Computed values

DFT (r2SCAN) gives titanium aluminide (space group P4/mmm, #123) (L10 structure, in shear on (111) along [1-10], other stresses relaxed) (remark: run without spin, though a magnetic state lies lower at the highest stress) a volume change (at 1.4% shear strain) of 0.0 %, a volume change (at 3.5% shear strain) of 0.0 %, a volume change (at 7% shear strain) of 0.0 %, a volume change (at 10.5% shear strain) of 0.1 %, a volume change (at 14% shear strain) of 0.2 % and a volume change (at 17.5% shear strain) of 0.4 %.
DFT (r2SCAN) gives zirconium nitride (space group Fm-3m, #225) (in tension along [111], other stresses relaxed) (remark: past the first instability in r2SCAN) a volume change (at 35% tensile strain) of 23.9 %, a volume change (at 37.5% tensile strain) of 26.4 %, a volume change (at 40% tensile strain) of 28.8 %, a volume change (at 42.5% tensile strain) of 30.8 %, a volume change (at 45% tensile strain) of 33.0 % and a volume change (at 47.5% tensile strain) of 34.7 %.